Computed values

Compound, Symmetry, Method, Result
TaSb2N3, P4/mmm, LDA+SOC, electronic density of states near the Fermi level (within about 0.2 eV) 0.554 states/eV per atom
Au2MgSrSi2, P-3m1, DFT (PBEsol), electronic density of states near the Fermi level (within about 0.2 eV) 0.350 states/eV per atom; Hill-averaged shear modulus GH 40.79 GPa; polycrystalline Young's modulus (Hill) 104.7 GPa; single-crystal elastic constant C11 177.7 GPa; single-crystal elastic constant C12 67.91 GPa; single-crystal elastic constant C13 49.34 GPa
Ru3Ta2Y, P4/mmm, DFT (r2SCAN), "electronic density of states near the Fermi level (within about 0.2 eV) 0.675 states/eV per atom; Drude ħω_p (rms average over x, y and z) 3.464 eV; basal-plane Drude plasma energy ħω_p 3.267 eV; c-axis Drude plasma frequency 3.828 eV; (ρλ)_avg over directions 15.06 10⁻¹⁶ Ω m²; resistivity–mean free path product in the basal plane 20.45 10⁻¹⁶ Ω m²"
rocksalt gallium antimonide, -, mTASK, electronic density of states near the Fermi level (within about 0.2 eV) 0.499 states/eV per atom; ⟨vF⟩ 12.59 10⁵ m/s